Simulation summary

At the r²SCAN level, MnPd₄ (101) (space group I4/m, no. 87) (half a layer of Mn termination above Pd) shows a surface energy σ of 1.84 J m-2.
At the r²SCAN level, Zr₄N₃ (31-1) (space group C2/m, no. 12) (Zr₄N₃ termination above Zr₄N₃) shows a surface energy σ of 1.62 J m-2.
At the r²SCAN level, A15 Nb₃Ge (211) (space group Pm-3n, no. 223) (Nb termination above NbGe) shows a surface energy σ of 1.99 J m-2.
According to r²SCAN, Co₇Ni (110) (space group Fm-3m, no. 225) (half a layer of Co termination above Co₃Ni) has a surface energy σ of 2.72 J m-2.
According to r2SCAN+rVV10, CdSnP₂ chalcopyrite (101) (half a layer of P termination above Cd, P and Sn) has a surface energy σ of 0.89 J m-2.
According to r²SCAN, SrCu₄SbP₂ (102) (space group P4/mmm, no. 123) (Cu termination above P) has a surface energy σ of 0.62 J m-2.
At the r²SCAN level, the (101) surface of La10S19 (space group P42/n) (ending in S (out of LaS) over half a plane of S, La (out of LaS) and LaS) shows a surface energy σ of 0.72 J m-2.
According to r²SCAN, GdReB₄ (100) (space group Pbam, no. 55) (B (out of GdReB₂) termination above B, GdReB (out of GdReB₂) and B) has a surface energy σ of 2.67 J m-2.
According to r²SCAN, Ca₂Ag₃Au (010) (space group Cm, no. 8) (Ca₂Ag₃Au termination above Ca₂Ag₃Au) has a surface energy σ of 0.88 J m-2.
According to r2SCAN+rVV10, C₈H₁₈Cu₃N₁₂O₆S₂ (1-10) (space group P-1, no. 2) (H (out of HN) termination above half a layer of H, N (out of HN) and H) has a surface energy σ of 0.13 J m-2.
At the r²SCAN level, BiFeO₄ (100) (space group I4₁md, no. 109) (O termination above BiFeO₂) shows a surface energy σ of 0.58 J m-2.
At the r²SCAN level, the (100) surface of BaLaCuO₂(BO₃) (space group P4bm, no. 100) (half a layer of O termination above O) shows a surface energy σ of 1.05 J m-2.
At the r²SCAN level, the (001) surface of BaSi (space group Cmcm) (ending in half a plane of BaSi over BaSi) shows a surface energy σ of 0.58 J m-2.
According to r²SCAN, the (100) surface of Zr4NbGa3 (space group I4/mcm) (ending in Zr over Ga) has a surface energy σ of 1.94 J m-2.
According to r2SCAN+rVV10, the (001) surface of In3BiTe (space group P21/m) (ending in In over Te) has a surface energy σ of 0.37 J m-2.
At the r2SCAN+rVV10 level, CsSH (211) (space group I4/m, no. 87) (H termination above Cs₂S₂, H and H) shows a surface energy σ of 0.27 J m-2.
According to r²SCAN, Au₂TiAl (110) (space group Fm-3m, no. 225) (Au₂TiAl termination above Au₂TiAl) has a surface energy σ of 1.37 J m-2.
At the r²SCAN level, the (001) surface of Ca4Pd4Si3 (space group C2/c) (ending in half a plane of Si over CaPd) shows a surface energy σ of 1.19 J m-2.
At the r²SCAN level, La₂SiO₄Se (001) (space group Pbcm, no. 57) (half a layer of LaSe termination above O) shows a surface energy σ of 0.88 J m-2.
At the r²SCAN level, the (110) surface of high-pressure clinoenstatite (MgSiO₃) (O termination above Mg) shows a surface energy σ of 1.11 J m-2.
At the r²SCAN level, the (110) surface of clinopyroxene MgGeO3 (space group C2/c) (ending in O over Mg) shows a surface energy σ of 1.03 J m-2.
According to r²SCAN, YPd (110) (space group Cmcm, no. 63) (Y termination above Pd) has a surface energy σ of 1.37 J m-2.
At the r²SCAN level, the (110) surface of La3Ga2Sn3 (space group Cmcm) (ending in Sn over Sn and 2 La) shows a surface energy σ of 0.96 J m-2.
At the r²SCAN level, the (010) surface of Hg2ZnS3 (space group Cmc21) (ending in S over Hg2ZnS2) shows a surface energy σ of 0.30 J m-2.
At the r²SCAN level, LaNi₂As₂ (112) (space group P4/nmm, no. 129) (NiAs termination above La₂Ni₂As₂) shows a surface energy σ of 0.99 J m-2.
At the r²SCAN level, cubic Sc₃In (111) (Sc₃In termination above Sc₃In) shows a surface energy σ of 1.18 J m-2.
At the r2SCAN+U level, the (001) surface of NiMnSc2O6 (space group P21/c) (ending in half a plane of Sc2O2 over O) shows a surface energy σ of 2.17 J m-2.
According to r²SCAN, Ti₂SnC MAX phase (10-10) (Sn (out of Ti₂Sn) termination above 2 Ti (out of Ti₂Sn) and 2 C) has a surface energy σ of 1.56 J m-2.
According to r2SCAN+rVV10, Ta₂PdS₆ (40-1) (space group C2/m, no. 12) (S termination above S, Ta, S and Pd) has a surface energy σ of 0.33 J m-2.
According to r2SCAN+rVV10, BeSiSb₂ (101) (space group I-42d, no. 122) (half a layer of Sb termination above Be) has a surface energy σ of 0.96 J m-2.
At the r²SCAN level, KAsF₆ (14-50) (space group R-3, no. 148) (F termination above F, F and KAs) shows a surface energy σ of 0.14 J m-2.
According to r2SCAN+U, sarcopside-type Ni₃(PO₄)₂ (001) (Ni termination above O) has a surface energy σ of 1.14 J m-2.